DFT results

Task: estimate the CCSD(T)//ωB97X-D3(BJ) result for the electron-induced dipolar dissociation of gaseous Ga(SiH3)2 into Ga(SiH3)⁺ and SiH3⁻ (remark: not checked against measurements).
Answer: thermochemical threshold energy at 0 K 7.48 eV

Task: estimate the B2GP-PLYP-D3(BJ)//ωB97X-D3(BJ) result for the electron-attachment-induced cleavage of vapor-phase WOCl4 into neutral WOCl3 and the atomic chlorine anion (remark: not checked against measurements).
Answer: thermochemical threshold energy at 0 K -0.48 eV